Mg4MnPt5 (P4/mmm) | r²SCAN | sizes of spin moments (with spin-orbit coupling, Mn): 4.07 μB
Ti2CAs (R3m) | r²SCAN | resistivity times mean free path along worst axis: 11.2 ×10⁻¹⁶ Ω m²